We ran r2SCAN on ScMgRh4In2 (space group P4/mmm) and found that its average interband contribution to Im(ε) in the 800–2500 nm range is 29.